Simulation summary

rhombohedral Th4YN5 (space group No. 166), (10-17) slab by DFT-r2SCAN => workfunction 2.29 eV